Calculated properties

HISS run on hexagonal La2O3 [P-3m1], point defect Fe_La, net spin moment: 5 μB for charge 0, 4 μB for charge -1 (remark: such values missed their lab check) finished: Franck–Condon shift d_FC in charge state 0, from the geometry of charge state -1 = 1.98 eV, Franck–Condon shift d_FC in charge state -1, from the geometry of charge state 0 = 1.37 eV
HISS run on AlN, point defect Cl_N, net spin moment: 0 μB for charge +2, 1 μB for charge +1 (remark: from an extrapolated curve; such values missed their lab check) finished: Franck–Condon shift d_FC in charge state +1, from the geometry of charge state +2 = 1.37 eV, Huang–Rhys factor in charge state +1, starting from the geometry of charge state +2 = 22
r2SCAN meta-GGA run on ordered Hf0.5Zr0.5O2 [Pc], point defect Fe_Hf, net spin moment: 5 μB for charge -1, 4 μB for charge -2 (remark: such values missed their lab check) finished: Franck–Condon shift d_FC in charge state -1, from the geometry of charge state -2 = 0.84 eV, Huang–Rhys factor in charge state -1, starting from the geometry of charge state -2 = 15, ħω_eff, charge state q = -1, along the -1/-2 configuration coordinate = 47 meV, Franck–Condon shift d_FC in charge state -2, from the geometry of charge state -1 = 0.82 eV, Huang–Rhys factor in charge state -2, starting from the geometry of charge state -1 = 15, ħω_eff, charge state q = -2, along the -1/-2 configuration coordinate = 45 meV
DD-r2SCAN run on 4H-SiC [P6_3mc], V_C–O_C pair, at the h site of C and the k site of C, spin moment 0 μB in charge state +2 and 1 μB in charge state +1 (remark: such values missed their lab check) finished: Franck–Condon shift d_FC in charge state +2, from the geometry of charge state +1 = 0.55 eV, Huang–Rhys factor in charge state +2, starting from the geometry of charge state +1 = 12, ħω_eff, charge state q = +2, along the +2/+1 configuration coordinate = 40 meV, Franck–Condon shift d_FC in charge state +1, from the geometry of charge state +2 = 0.60 eV, Huang–Rhys factor in charge state +1, starting from the geometry of charge state +2 = 12, ħω_eff, charge state q = +1, along the +2/+1 configuration coordinate = 43 meV
r2SCAN meta-GGA run on Si, F_i–Sn_Si pair, overall spin moment 1 μB when the defect charge is 0, 0 μB when it is -1, metastable arrangement when it is 0 (remark: one charge is never the lowest (negative U); from an extrapolated curve; such values missed their lab check) finished: Franck–Condon shift d_FC in charge state 0, from the geometry of charge state -1 = 0.06 eV, Huang–Rhys factor in charge state 0, starting from the geometry of charge state -1 = 2.6
HISS run on alpha-Al2O3, substitutional Bi on the Al site, spin magnetic moments of 1 and 0 μB in charge states -1 and -2, respectively (remark: such values missed their lab check) finished: Franck–Condon shift d_FC in charge state -1, from the geometry of charge state -2 = 1.66 eV, Huang–Rhys factor in charge state -1, starting from the geometry of charge state -2 = 38, ħω_eff, charge state q = -1, along the -1/-2 configuration coordinate = 37 meV, Franck–Condon shift d_FC in charge state -2, from the geometry of charge state -1 = 1.56 eV, Huang–Rhys factor in charge state -2, starting from the geometry of charge state -1 = 34, ħω_eff, charge state q = -2, along the -1/-2 configuration coordinate = 38 meV
r2SCAN meta-GGA run on monoclinic HfO2 [P2_1/c], H_i–Ta_Hf pair, net spin moment: 0 μB for charge 0, 1 μB for charge -1 (remark: from an extrapolated curve; such values missed their lab check) finished: Franck–Condon shift d_FC in charge state -1, from the geometry of charge state 0 = 0.68 eV, Huang–Rhys factor in charge state -1, starting from the geometry of charge state 0 = 14
HISS run on β-Si3N4, C_Si–Al_Si pair, overall spin moment 1 μB when the defect charge is 0, 0 μB when it is -1, metastable arrangement when it is -1 (remark: such values missed their lab check) finished: Franck–Condon shift d_FC in charge state 0, from the geometry of charge state -1 = 0.99 eV, Huang–Rhys factor in charge state 0, starting from the geometry of charge state -1 = 13, ħω_eff, charge state q = 0, along the 0/-1 configuration coordinate = 67 meV, Franck–Condon shift d_FC in charge state -1, from the geometry of charge state 0 = 1.05 eV, Huang–Rhys factor in charge state -1, starting from the geometry of charge state 0 = 13, ħω_eff, charge state q = -1, along the 0/-1 configuration coordinate = 73 meV